Simulation summary

An O atom (bonded to 2 In and 1 Ga; 2.93 Å from the defect) at an O vacancy (charge 0; the missing O was bonded to 3 In and 1 Zn; nearest metals In at 1.3 Å, In at 2.1 Å, Zn at 2.2 Å, In at 2.9 Å and Ga at 3.0 Å) in amorphous InGaZnO4 was studied in LAK on r2SCAN geometries (remark: such values missed their lab check; a learned potential made the glass), where its ¹⁷O quadrupole coupling C_Q (eQV_zz/h) equals 4.94 MHz.